DFT results

| Formula | Case | Functional | Remark | Quadrupole coupling C_Q of ⁷¹Ga [MHz] | Field-gradient asymmetry η |
|---|---|---|---|---|---|
| non-crystalline InGaZnO4 formed by cooling at 3 kelvin per picosecond | Ga atom (bonded to 4 O at 1.84 to 1.88 Å), no defects, quench #2 | r²SCAN | such values missed their lab check; a learned potential made the glass | -13.3 | 0.77 |